Simulation summary

We ran r2SCAN meta-GGA on a LaRbSe₂(11-20) slab (R-3m, #166) (4.4-Å-thick slab) and found that its ionization energy is 4.97 eV.

We ran GGA-PBEsol on a BaF₈Sn₂V(0 1 0) slab (P-1, #2) (5.5-Å-thick slab) and found that its ionization energy is 2.93 eV.